First-principles data

Calculations on InHgAgTe3 [Cc] with PET-OMat-S (machine-learned potential) yield a ΔHf of -0.25 eV per atom. With GGA-PBEsol, we obtain for IrU [P21/c] (+3% [010] uniaxial strain) a maximum first-shell U–neighbour separation r_max of 3.041 Å and a mean strain normal to the load axis of -0.957 %. Calculations on ordered Mg0.2Cd0.8S0.6Se0.4 [R3m] with r²SCAN yield a hole effective mass (harmonic mean over directions) of 0.398 m0, an isotropic shear modulus μ (Hill approximation) of 16.79 GPa, a polycrystalline Young's modulus (Hill) of 45.80 GPa, a stiffness matrix element C11 of 83.49 GPa and a stiffness matrix element C12 of 44.14 GPa. With GGA-PBEsol, we obtain for CuNi2Co7 [P3m1] (under 8 GPa) a mean density of states in a window of roughly ±0.2 eV centred on EF of 0.852 states/eV per atom, an electron spin polarization in an energy window around EF of -62.43 % and a maximum atom-resolved spin moment of 1.561 μ_B. With OFR2, we obtain for Ag2Ba2Te2Se [C2/m] (remark: doubtful) a hole effective mass (harmonic mean over directions) of 0.404 m0. Calculations on C4H8N2O3 [P21] (at 3 GPa) with evGW@r2SCAN yield a theoretical direct band gap of 8.462 eV. With PBEsol+D3, we obtain for CH6N4O4 [P21/c] (at 8 GPa) a hole effective mass (harmonic mean over directions) of 2.061 m0. Calculations on TiHf3C3N [Amm2] with LDA (remark: doubtful: it includes the strain energy of another functional's geometry) yield a ΔHf of -1.31 eV per atom. Calculations on Y4Sr4Ba [I4/mmm] (cell parameters taken from BaSr4Ca4) with GGA-PBEsol yield a mean density of states in a window of roughly ±0.2 eV centred on EF of 2.415 states/eV per atom. Calculations on GaMn4C2As [P-6m2] with r²SCAN yield a theoretical VBM–CBM gap of 0.00 eV. With r2SCAN-L, we obtain for Ag4YBa [F-43m] (cell parameters taken from BaYPt4) a mean density of states in a window of roughly ±0.2 eV centred on EF of 0.784 states/eV per atom. With r²SCAN, we obtain for Y3ScO6 [R3] a me* of 0.75 m0.